First-principles data

the aqueous cleavage of the Ge-O bond of Ge(GeH3)2(OH)-OGeH3 (a cluster model of germanium's native oxide) by HF2⁻, 3 further explicit waters, etchant at 1 mol/L, associative path / PBE0-D3(BJ)/SMD//B3LYP-D4 (remark: this method missed its lab check; the change with temperature is unreliable) / log10 of the per-bond transition state theory rate in s⁻¹ at 80 °C in 1 M etchant: 4.3